First-principles data

formula & symmetry & case & theory & remark & isotropic ⁶⁹Ga hyperfine coupling a [MHz] & axial ⁶⁹Ga hyperfine coupling b (A∥ = a + 2b) [MHz] \\
\hline
wurtzite GaN & P63mc & vacancy of N, charge +2, spin 1/2, about C3v symmetry, nucleus: Ga with 4 N at 1.94 to 1.95 Å, 3.25 Å from the atom with the most spin & HSE06 hybrid DFT & this charge is never the stable one; rough, as it's sensitive to the k-mesh; the isotropic part lacks core polarization & 24.3 & 0.83 \\
β-Ga$_{2}$O$_{3}$ & No. 12 & Ga-site Cu ($\mathrm{Cu_{Ga}}$), charge 0, spin 1, on the Ga site with 6 O at a mean 2.00 Å, about Cs symmetry, nucleus: Ga with 4 O at 1.83 to 1.87 Å, 3.28 Å from the atom with the most spin & HSE06 hybrid DFT & the isotropic part lacks core polarization & -7.26 & 0.46 \\
AsGa & - & interstitial As ($\mathrm{As_{i}}$), charge 0, spin 1/2, about Cs symmetry, nucleus: Ga with 4 As at 2.44 to 2.46 Å, 5.6 Å from the atom with the most spin, mean of 2 alike & HSE06 hybrid DFT & the isotropic part lacks core polarization & 32.0 & 3.93 \\
monoclinic GaInO$_{4}$Zn & No. 10 & In vacancy ($\mathrm{V_{In}}$), Ga and Zn ordered in rows, charge 0, spin 1/2, on the In site with 6 O at a mean 2.19 Å, about C1 symmetry, nucleus: Ga with 4 O at 1.80 to 1.97 Å, 2.31 Å from the atom with the most spin & PBEsol on HSE06 geometries & the state is in doubt; the isotropic part lacks core polarization & -15.5 & 0.65 \\